DFT results

Q: What does r2SCAN+rVV10 give for a freestanding ZrO2 membrane with (101) faces and 6 cation layers, derived from the tetragonal P42/nmc polymorph (Nb substituting Zr (1) and N substituting O (1) per 45 Å² surface cell, in the first cation layer, bare, hkl referred to 3.6 × 3.6 × 5.2 Å) (remark: not checked against measurements)?
A: The shortest d(Nb–N) is 1.95 angstrom and the mean change of the bond vectors well away from the dopants is 0.01 angstrom.